InAl3As4 (P-43m, #215), K_i center, atomically ordered alloy by DD-RSH-CAM (remark: this charge state isn't settled) -> shortest K–As bond length, q = -1 2.80 Å
In3AlAs4 (P-43m, #215), K_Al center, atomically ordered alloy by r²SCAN+rVV10 -> shortest K–As bond length, q = -2 3.00 Å, off-centre displacement of the K atom at charge -2 1.09 Å